{"compound": "Ge3O4", "space_group": "Pbam", "method": "r²SCAN", "unit cell dimension a [Å]": 7.400, "unit-cell parameter b [Å]": 8.436, "lattice parameter c [Å]": 2.911, "mass density [g/cm³]": 5.152, "average nearest-neighbour interatomic distance [Å]": 1.927, "distance from oxygen to the closest atom in its first coordination shell [Å]": 1.907}
{"compound": "MoN", "space_group": "I4/mmm", "system": "on the lattice of CrN", "method": "GGA-PBEsol", "N(E) within ~0.4 eV of EF [states/eV per atom]": 0.640}
{"compound": "Mn2BaF6", "space_group": "P-31m", "system": "on the lattice of PbMn2F6", "method": "HLE17", "total magnetic moment per atom [μ_B/atom]": 1.11}
{"compound": "Ni7Ge", "space_group": "P-6m2", "method": "SevenNet-l3i5 (machine-learned potential)", "lowest optical phonon frequency at Γ (imaginary shown as negative) [cm-1]": 92.98}
{"compound": "ordered Sn0.2Ge0.8Se0.4Te0.6", "space_group": "R3m", "method": "PET-MAD-S 1.6 (machine-learned potential)", "remark": "doubtful: it relaxed to a cell whose proportions differ from the given one's by over 8%", "average volume per atom [Å³ per atom]": 27.2}
{"compound": "ordered Sn0.75Ge0.25O2", "space_group": "Immm", "system": "-0.8% biaxial strain in the (001) plane", "method": "GGA-PBEsol", "strong-absorption edge at α = 10 × 10⁴ cm⁻¹ [eV]": 3.456, "R(589 nm) [%]": 15.30, "RI at 589 nm": 2.276, "optical constant k at λ = 589 nm": 0.126, "RI at 193 nm": 2.389, "optical constant k at λ = 193 nm": 0.714}
{"compound": "PbLa2I2", "space_group": "R-3m", "system": "-0.5% biaxial strain in the (001) plane", "method": "rev-vdW-DF2", "remark": "doubtful: the gap is so narrow that the bands may be inverted", "direction-averaged hole mass mh (harmonic mean) [m_e]": 0.619}
{"compound": "YKCs2Br6", "space_group": "P4/mmm", "system": "P4/mmm order with 67% unlike pairs", "method": "SevenNet-0+D3(BJ) (machine-learned potential)", "energy relative to the Fm-3m ordering [meV/atom]": 45.77}